Simulation summary

Crystal  Symmetry  Case  Theory  Net magnetic moment [μB/atom]
AuNi  R-3m, rhombohedral  -3% biaxial strain in the (0001) plane  optB88-vdW  0.19
NiFe3B4  Pm, monoclinic  -  WC  0.31